DFT results

cubic Mo2TaZr (Fm-3m) by SCAN+rVV10 -> volume 17.2 Å³/atom
monoclinic SrTe2 (C2/c) by PET-OMat-S (machine-learned potential) -> volume 37.5 Å³/atom
tetragonal Ni4BP (P4/mmm) by GGA-PBEsol -> volume 10.4 Å³/atom
cubic BiCuLi2 (F-43m) by BLYP -> volume 18.4 Å³/atom